Computed values

compound, space group, system, expt., functional, remark, result
hexagonal SbB5P6, No. 189, at 2 GPa, -, r2SCAN+D3(BJ), -, DOS near EF (about ±0.4 eV) 0.265 states/eV per atom
monoclinic tantalum hafnium carbide TaHfC2, No. 12, -, -, DFT (r2SCAN), doubtful, DOS near EF (about ±0.4 eV) 0.260 states/eV per atom
TaTiN2, P-6, -, -, DFT (PBE), -, DOS near EF (about ±0.4 eV) 0.360 states/eV per atom
tetragonal Mn-Zn compound MnZn3, No. 123, -0.8% biaxial strain in the (001) plane, "unstrained MnZn3 (α): ordered moment = 2.5 μB (for Mn, neutron diffraction)", DFT (LDA), -, DOS near EF (about ±0.4 eV) 0.482 states/eV per atom; largest on-site spin moment 2.527 μ_B
orthorhombic lanthanum nickel silicide La3Ni4Si4, No. 71, +0.5% biaxial strain in the (001) plane, -, DFT (PBE), -, DOS near EF (about ±0.4 eV) 0.786 states/eV per atom
MgCr4O8, F-43m, no spin, -, DFT (PBEsol), doubtful, DOS near EF (about ±0.4 eV) 0.561 states/eV per atom
trigonal hafnium tantalum niobium carbide HfTa4NbC6, No. 156, -, -, optB88-vdW, -, DOS near EF (about ±0.4 eV) 0.314 states/eV per atom
trigonal Ga2NP, No. 156, at 1.5 GPa, -, DFT (PBE), -, DOS near EF (about ±0.4 eV) 0.053 states/eV per atom
tetragonal hafnium niobium oxide Hf3NbO8, No. 121, "-1.5% uniaxial strain along [001], other dimensions held", -, DFT (PBE), "doubtful: the average over energy may be far from the value at the Fermi level itself, and can even change the other way", DOS near EF (about ±0.4 eV) 0.341 states/eV per atom
trigonal B2NAs, No. 156, -, -, rev-vdW-DF2, doubtful, DOS near EF (about ±0.4 eV) 0.198 states/eV per atom
trigonal bismuth telluride Bi2Te, No. 164, -, -, DFT (PBEsol), doubtful, DOS near EF (about ±0.4 eV) 0.534 states/eV per atom
orthorhombic Fe2OF3, No. 63, -0.5% biaxial strain in the (001) plane, -, DFT (PBE), not the ground state, DOS near EF (about ±0.4 eV) 0.690 states/eV per atom; spin polarisation in the vicinity of the Fermi level -81.82 %; largest on-site spin moment 3.953 μ_B; ΔE vs. the undeformed cell 0.430 meV atom⁻¹; average of the two in-plane principal stresses (tension taken as positive) -0.749 GPa
orthorhombic Mn-Fe-Ni compound Mn2FeNi9, No. 65, +2% biaxial strain in the (001) plane, -, DFT (PBEsol), -, DOS near EF (about ±0.4 eV) 0.871 states/eV per atom; spin polarisation in the vicinity of the Fermi level -13.73 %; largest on-site spin moment 3.141 μ_B; ΔE vs. the undeformed cell 6.063 meV atom⁻¹; average of the two in-plane principal stresses (tension taken as positive) 4.723 GPa
Fe3Co2Ni7, Pmm2, +3.6% biaxial strain in the (001) plane, -, MS2, -, DOS near EF (about ±0.4 eV) 0.553 states/eV per atom; spin polarisation in the vicinity of the Fermi level -44.21 %; largest on-site spin moment 3.025 μ_B
monoclinic Ni-Ag compound NiAg4, No. 12, -, -, DFT (LDA), -, DOS near EF (about ±0.4 eV) 0.510 states/eV per atom
monoclinic vanadium platinum sulfide VPt3S8, No. 10, -, -, DFT (PBE), -, DOS near EF (about ±0.4 eV) 0.338 states/eV per atom; spin polarisation in the vicinity of the Fermi level 61.76 %; largest on-site spin moment 1.214 μ_B
rhombohedral zirconium titanium niobium nitride ZrTi4Nb3N8, No. 160, at 10 GPa, -, AM05, -, DOS near EF (about ±0.4 eV) 0.376 states/eV per atom
orthorhombic lithium aluminum tantalum phosphide LiAlTaP3, No. 40, +1.5% shear strain between [001] and [010], -, DFT (LDA), -, DOS near EF (about ±0.4 eV) 0.301 states/eV per atom
Chevrel-phase NaMo6Se8, -, +1.2% biaxial strain in the (0001) plane, -, DFT (PBEsol), -, DOS near EF (about ±0.4 eV) 0.558 states/eV per atom; ΔE vs. the undeformed cell 1.397 meV atom⁻¹; average of the two in-plane principal stresses (tension taken as positive) 1.010 GPa
orthorhombic ordered MnGa0.5Al0.5, No. 47, spins alternating (001) planes, -, DFT (PBE), -, DOS near EF (about ±0.4 eV) 0.945 states/eV per atom; largest on-site spin moment 2.417 μ_B; energy difference ΔE with respect to the ferromagnetically initialised state 203.8 meV per Mn atom
hexagonal tantalum molybdenum platinum selenide TaMoPt2Se8, No. 187, +0.8% uniaxial strain along [1-100], -, r2SCAN+rVV10, -, DOS near EF (about ±0.4 eV) 0.515 states/eV per atom; ΔE vs. the undeformed cell 0.445 meV atom⁻¹; uniaxial tensile stress (negative in compression) 0.870 GPa
orthorhombic Fe-Co-Pt-Ni compound Fe3CoPt3Ni5, No. 25, -, -, DFT (PBEsol), -, DOS near EF (about ±0.4 eV) 0.896 states/eV per atom; spin polarisation in the vicinity of the Fermi level -48.13 %; largest on-site spin moment 2.927 μ_B
monoclinic W3ReS2Se6, No. 6, +1% biaxial strain in the (001) plane, -, GFN1-xTB (tight binding), -, DOS near EF (about ±0.4 eV) 0.229 states/eV per atom; ΔE vs. the undeformed cell 2.213 meV atom⁻¹; average of the two in-plane principal stresses (tension taken as positive) 1.657 GPa
W3TaSe6Te2, P-6m2, -, -, optB88-vdW, -, DOS near EF (about ±0.4 eV) 0.235 states/eV per atom